Calculated properties

InGaZnO4 quenched into the amorphous state at 3 K ps⁻¹, O atom (bonded to 1 In, 2 Ga and 1 Zn at 1.86 to 2.35 Å), defect-free, melt-quenched sample 7 by r2SCAN with semicore states (remark: such values missed their lab check; a learned potential made the glass) → oxygen-17 quadrupolar coupling C_Q 2.92 MHz
amorphous In-Ga-Zn oxide (In:Ga:Zn = 4:2:3), O atom (bonded to 4 In; 3.91 Å from the defect) at interstitial H (charge +1; as a hydroxyl; nearest metals Zn at 2.5 Å, Zn at 2.7 Å, Zn at 2.8 Å, In at 2.9 Å and Ga at 3.6 Å) by LAK on r2SCAN geometries (remark: such values missed their lab check; a learned potential made the glass) → oxygen-17 quadrupolar coupling C_Q 1.47 MHz
a-InGaZnO (In:Ga:Zn = 3:1:1), O atom (bonded to 3 In and 1 Zn; 2.96 Å from the defect) at an O vacancy (charge +2; the missing O was bonded to 2 In and 1 Zn; nearest metals In at 2.6 Å, In at 2.6 Å, Zn at 2.9 Å, Ga at 3.1 Å and In at 3.5 Å) by DFT-r2SCAN (remark: such values missed their lab check; a learned potential made the glass; includes a lasting rearrangement of the glass) → oxygen-17 quadrupolar coupling C_Q -3.04 MHz, η_Q 0.89
In-Ga-O in the amorphous phase (In:Ga at. ratio 3:1), O atom (bonded to 2 In and 1 Ga at 1.85 to 2.14 Å), defect-free, melt-quenched sample 1 by DFT-r2SCAN (remark: such values missed their lab check; a learned potential made the glass) → oxygen-17 quadrupolar coupling C_Q 6.09 MHz, η_Q 0.28